formula; symmetry; system; functional; remark; result
an extra Zn atom in amorphous Na2Si2O5; -; mean over cells' lowest sites; HSE06 on r²SCAN geometries; "not checked against measurements; a learned potential made the glass"; transition level (2+/0) above E_v 3.66 eV
Si2CN4; Aea2; K on Si's site; r²SCAN with HSE06 band edges; "an unsure finite-size correction; the host's gap may be too narrow"; "transition level (3+/+) above E_v 1.14 eV; transition level (3+/+) below E_c 4.64 eV; triple acceptor level (2−/3−) above E_v 2.87 eV; triple acceptor level (2−/3−) below E_c 2.91 eV"